Computed values

At the r2SCAN level, nickel trialuminide (NiAl3) (C2/m, no. 12) (+2% uniaxial deformation along [100]) shows a density of states within about 0.2 eV of the Fermi energy of 0.451 states/eV per atom, a Fermi velocity averaged over the Fermi surface of 6.882 10⁵ m/s, an energy relative to the unstrained structure of 0.875 meV per atom and a uniaxial stress (+ tensile, − compressive) of 1.061 GPa.

According to LDA, BaSiTe3 (P-1, no. 2) has an electron effective mass m* of 0.54 m_e.

At the HSE06 level, Ca2Rh2Mg (Immm, no. 71) shows a heat of formation of -0.49 eV per atom.

At the PBEsol+D3 level, In2AlAsSb2 (I-4m2) shows a calculated bandgap of 0.00 eV.

As measured, Ir (ccp, Fm-3m) has a density of 22.65 g/cm³ (293 K). According to r2SCAN, Ir (R-3m) has a crystal density of 22.26 g/cc, a mean nearest-neighbour distance of 2.712 angstrom, a lattice parameter a of 2.727 angstrom, a c-axis length of 20.03 angstrom and a minimum distance from Ir to any other atom of 2.712 angstrom.

According to r2SCAN, Cu3Au-type NbIr3 (+1.5% (001) biaxial strain) (remark: without LO-TO splitting) has a highest phonon wavenumber at q = 0 (without LO–TO splitting) of 164 1/cm.

At the PBEsol level, HfNiBi (F-43m, no. 216) (+3% (110) biaxial strain) (remark: without LO-TO splitting) shows a highest phonon wavenumber at q = 0 (without LO–TO splitting) of 191 1/cm.

According to optB88-vdW, TaZrN2 (Pmc21, no. 26) has a density of states within about 0.2 eV of the Fermi energy of 0.355 states/eV per atom.